{"formula": "amorphous Ga2O3", "case": "Ga atom (neighbours O at 1.88, 1.89, 1.90, 2.01 and 2.09 Å; nearest metal Ga at 2.80 Å; 4.26 Å from the defect) at an O vacancy (charge +1; the missing O was bonded to 2 Ga; nearest metals Ga at 1.8 Å, Ga at 1.9 Å, Ga at 2.6 Å, Ga at 3.6 Å and Ga at 3.6 Å)", "xc": "LAK on r2SCAN geometries", "remark": "not checked against measurements; a learned potential made the glass; the structure isn't a minimum in HSE06; the isotropic part lacks core polarization; this form is never the stable one in HSE06", "isotropic ⁶⁹Ga hyperfine interaction A_iso [MHz]": 24.9, "principal value of A(⁶⁹Ga) with the smallest magnitude [MHz]": 23.2, "principal ⁶⁹Ga hyperfine coupling constant of intermediate magnitude [MHz]": 23.4, "gallium-69 principal hyperfine parameter A of largest magnitude [MHz]": 28.0}